Calculated properties

| formula | case | method | remark | result |
|---|---|---|---|---|
| interstitial O at the Σ11 (113)[1-10] symmetric tilt grain boundary in fluorite CoSi2 | solute coverage of 1.07 nm⁻² | r²SCAN | - | shortest oxygen-silicon distance 1.69 Å; shortest oxygen-cobalt distance 1.93 Å; expansion normal to the boundary relative to the clean boundary 0.09 Å |
| interstitial O solute at the asymmetric grain boundary in MnP-type NiSi with boundary planes (2 -3 5) and (-1 0 -1) and misorientation angle 104° | MLIP stability rank 80/156 (rank 1 most stable), solute coverage 0.79 atoms/nm² | r²SCAN | may depend on the cell's size | shortest oxygen-silicon distance 1.66 Å; Bader charge q_B of the O impurity -1.64 e; volume of the Voronoi polyhedron around the O solute 10.3 Å^3 |